- CoAsO4 (space group Pnc2), point defect V_Co⁰, 48-atom supercell: DD-PBE0 calculated energy of the lowest unoccupied state relative to the highest occupied state 1.113 eV, net spin magnetization integrated over the cell 3 Bohr magnetons, largest single-site spin moment (m_max) 0.704 Bohr magnetons
- KFeFCl2 (space group P4/mmm), Br substituting for F, 1 in 6: HSE06 hybrid DFT calculated energy of the lowest unoccupied state relative to the highest occupied state 3.744 eV, net spin magnetization integrated over the cell 0.000 Bohr magnetons, largest single-site spin moment (m_max) 3.554 Bohr magnetons
- Ag2Ga2S3Te (space group C2), point defect As_S (site 1 of 2), 1-in-12 replacement: HSE06 hybrid DFT calculated energy of the lowest unoccupied state relative to the highest occupied state 0.000 eV, largest single-site spin moment (m_max) 0.272 Bohr magnetons
- CaAgAsO4 (space group I-4), neutral F interstitial, 28-atom cell: GW (G0W0@r2SCAN) calculated energy of the lowest unoccupied state relative to the highest occupied state 2.370 eV
- Mn2CoAl (space group F-43m), point defect Cd_Al, 1-in-8 replacement: HSE06 hybrid DFT calculated energy of the lowest unoccupied state relative to the highest occupied state 0.000 eV
- BaPt2P3 (space group P21/c), point defect Co_Pt (site 1 of 3), 1-in-8 replacement: BEEF-vdW (remark: doubtful: the moment doesn't fit the electron count, so bands are partly filled on this k-mesh) calculated energy of the lowest unoccupied state relative to the highest occupied state 0.000 eV
- HgTe (space group F-43m), point defect Mn_Hg, 1-in-16 replacement: r2SCAN meta-GGA calculated energy of the lowest unoccupied state relative to the highest occupied state 0.000 eV
- TlSe-type InGaTe2, point defect Sb_Ga, 1-in-8 replacement: DFT-LDA calculated energy of the lowest unoccupied state relative to the highest occupied state 0.044 eV